Computed values

At the PBEsol level, BiCu3Se4 (Pmn21) shows a volume of 22.7 Å³/atom.
At the HSE06 level, a neutral Nb-on-Ti antisite defect (NbTi) in Nb4RhTi4 (I4/mmm) (27 atoms/cell) shows a density of states within about 0.4 eV of the Fermi level of 1.038 states/eV per atom.
According to DD-r2SCANH, a Ce substitutional on Ba (CeBa) in B1 BaO (25% Ce-doped) (remark: doubtful: the moment doesn't fit the electron count, so bands are partly filled on this k-mesh) has a theoretical widest gap near the Fermi level of 1.670 eV, a theoretical gap between filled and empty levels of 0.000 eV, a net spin moment of the cell of 1.333 μB and a largest spin moment on one atom of 1.071 μB. Measurements on undoped BaO (rocksalt, Fm-3m) find a band gap of 4.0 eV.
According to r2SCAN+SOC, Nb3Ag2 (Fmmm) has a density of states within about 0.4 eV of the Fermi level of 0.623 states/eV per atom.
According to r2SCAN+rVV10, Co2Ge2Ru4Si (Amm2) has a net magnetic moment of 0.63 μB/atom.
According to BEEF-vdW, PtRu(110) (P4/nmm) (3.8 Å thick film) has a work function of 5.53 eV.
At the HISS level, Ag2Al6AsP3Te4 (Fmm2) shows a hole mass (harmonic mean over directions) of 0.611 m_e.
At the HSE06 level, a neutral vacancy on the Si sublattice (VSi) (site 2 of 3) in CGe6Si5Sn2 (P1) (42 atoms/cell) shows a theoretical widest gap near the Fermi level of 0.297 eV and a theoretical gap between filled and empty levels of 0.000 eV.
According to PBEsol, CoF5Mg (C2/c) (remark: not the ground state) has a largest spin moment on one atom of 3.052 μB.
At the PET-OMat-S (machine-learned potential) level, InSbTe2(11-20) (R3m) (8.6 Å thick film) shows a surface energy of 0.18 J/m2.
At the r2SCAN+rVV10 level, a Fe substitutional on Mn (FeMn) in MnNa2O6Te (R3) (1 out of 4) shows a net spin moment of the cell of 13 μB and a largest spin moment on one atom of 3.406 μB.
At the HSE06 level, Ru6Ge2Si (P-62m) shows a density of states within about 0.4 eV of the Fermi level of 0.881 states/eV per atom.
According to r2SCAN+rVV10, an atomically thin sheet of Te2V3 (I4/mmm) (3-layer stack) has a density of states within about 0.2 eV of the Fermi level of 0.704 states/eV per atom.
At the HSE06 level, MoTa3(110) (Fm-3m) (6.9 Å thick film) (remark: doubtful: it includes the strain energy of another functional's geometry) shows a surface energy of 2.77 J/m2.
According to PBEsol, AsBa8H4Sb3 (I4mm) has a mean electron effective mass of 0.19 m_e.
At the r²SCAN level, an Al substitutional on Ga (AlGa) (next to 8 Ga and 4 Hf) in Ga6HfZr (P4/mmm) (1 out of 24) shows a substitution energy of -0.06 eV.